{"compound": "melt-quenched amorphous Si46C20N34 (at.%, ρ = 2.993 g/cm³)", "method": "r²SCAN+rVV10", "remark": "a learned potential made the glass; this method failed its lab check; its conductivities tend to be low", "Allen-Feldman thermal conductivity (100 K) [W/(m K)]": 0.545, "Allen-Feldman thermal conductivity (150 K) [W/(m K)]": 0.895, "Allen-Feldman thermal conductivity (200 K) [W/(m K)]": 1.16, "Allen-Feldman thermal conductivity (250 K) [W/(m K)]": 1.35, "Allen-Feldman thermal conductivity (400 K) [W/(m K)]": 1.68, "Allen-Feldman thermal conductivity (500 K) [W/(m K)]": 1.79}
{"compound": "amorphous Al2O3", "system": "As on O's site, mean over sites", "method": "HSE06 hybrid DFT", "remark": "this method missed its lab check; a learned potential made the glass; often inside a band", "vertical level above valence band (charge +1 to 0) [eV]": 5.41, "vertical level below conduction band (charge +1 to 0) [eV]": 0.06}
{"compound": "melt-quenched amorphous Ge7Sb35Se8S50", "method": "r²SCAN+rVV10", "remark": "a learned potential made the glass; its conductivities tend to be high", "Cahill-Pohl minimum thermal conductivity at 300 K [W/(m K)]": 0.30, "Cahill-Pohl minimum thermal conductivity at high temperature [W/(m K)]": 0.30, "longitudinal speed of sound [km/s]": 2.44, "transverse speed of sound [km/s]": 1.33}
{"compound": "melt-quenched amorphous (HfO2)0.866(TiO2)0.103(Ta2O5)0.031", "method": "r²SCAN with HSE06's shift", "remark": "a learned potential made the glass", "calculated Tauc gap [eV]": 4.690, "refractive index at 633 nm": 2.109}
{"compound": "amorphous Ge38Sb13Te30S19", "method": "r2SCAN meta-GGA", "remark": "a learned potential made the glass", "static dielectric constant": 28.943}
{"compound": "melt-quenched amorphous (SiO2)0.92(SrO)0.08", "method": "r²SCAN+rVV10", "remark": "a learned potential made the glass", "density [g/cm³]": 2.41}
{"compound": "melt-quenched amorphous Ge18Te72Se10", "method": "r²SCAN+rVV10", "remark": "a learned potential made the glass", "mean Born charge (Ge) [e]": 2.32, "mean Born charge (Se) [e]": -1.73, "mean Born charge (Te) [e]": -0.32}
{"compound": "melt-quenched amorphous Si72H28 (at.%, ρ = 2.238 g/cm³)", "method": "r²SCAN with HSE06's shift", "remark": "a learned potential made the glass; this method failed a lab check: refractive index", "refractive index at 633 nm": 3.846}
{"compound": "melt-quenched amorphous (In2O3)0.351(ZnO)0.649", "method": "r²SCAN+rVV10", "remark": "a learned potential made the glass; this method failed its lab check; its conductivities tend to be low", "Allen-Feldman thermal conductivity (600 K) [W/(m K)]": 0.883}
{"compound": "melt-quenched amorphous (In2O3)0.787(SnO2)0.148(Al2O3)0.065", "method": "r²SCAN+rVV10", "remark": "a learned potential made the glass", "Cahill-Pohl minimum thermal conductivity at 300 K [W/(m K)]": 0.91, "Cahill-Pohl minimum thermal conductivity at high temperature [W/(m K)]": 1.0, "longitudinal speed of sound [km/s]": 5.10, "transverse speed of sound [km/s]": 2.54}
{"compound": "a-TaLaOx (Ta:La = 88:12)", "method": "r²SCAN+rVV10", "remark": "a learned potential made the glass", "harmonic heat capacity (500 K) [J/(g K)]": 0.348, "harmonic heat capacity (600 K) [J/(g K)]": 0.360}
{"compound": "amorphous HfSiO4", "system": "interstitial C, mean over sites", "method": "HSE06 hybrid DFT", "remark": "this method failed its lab check; a learned potential made the glass", "transition level above valence band (0/-1) [eV]": 3.88, "transition level below conduction band (0/-1) [eV]": 2.06, "transition level above valence band (-1/-2) [eV]": 3.98, "transition level below conduction band (-1/-2) [eV]": 1.96, "transition level above valence band (-2/-3) [eV]": 4.97, "transition level below conduction band (-2/-3) [eV]": 0.96}